At the rVV10 level, neutral interstitial lanthanum in orthorhombic La2Te5 [No. 63] (periodic cell with 28 atoms) (remark: doubtful: the cell, or its vacuum, may be too small for this result) shows an electronic DOS in a window of about ±0.4 eV centered on the Fermi energy of 0.318 states/eV per atom. At the r2SCAN+D3(BJ)-ATM level, Mg2Cd3S4Te [R3m] shows a theoretical largest energy gap near the Fermi level of 0.847 eV and a theoretical HOMO-LUMO energy gap ΔE_HL of 0.847 eV. According to BLYP, silicon incorporated on the arsenic sublattice (next to 1 B) in monoclinic In3B2P2As3 [No. 8] (site fraction 1/9) has an electronic DOS in a window of about ±0.4 eV centered on the Fermi energy of 0.089 states/eV per atom. At the r2SCAN level, mercury incorporated on the boron sublattice (site 3 of 5) in triclinic GaB5P6 [No. 1] (site fraction 1/10) shows a cell parameter a of 3.307 Å, a lattice constant b of 5.564 Å, a c-axis lattice parameter of 9.136 Å, a ⟨d⟩ from the doped site to its 4 NNs of 2.398 Å and a change in average atomic volume of 6.410 %. According to LDA, tetragonal NiCaSi3 [No. 107] has a theoretical E_g of 0.00 eV. At the PBEsol level, strontium incorporated on the lanthanum sublattice in rhombohedral Y3LaO6 [No. 146] (site fraction 1/4) shows a M_tot per cell of 0.986 μ_B and a maximum local spin moment of 0.069 μ_B. At the DD-r2SCANH level, trigonal Pb5Ge3O11 [No. 143] shows a theoretical largest energy gap near the Fermi level of 4.311 eV and a theoretical HOMO-LUMO energy gap ΔE_HL of 4.311 eV. Experimentally, it has a band gap of 3.2 eV (single crystal, approximate). At the MACE-MPA-0 (machine-learned potential) level, orthorhombic ordered K0.5Rb0.5AgO2 [No. 38] shows a formation energy of -0.81 eV atom⁻¹.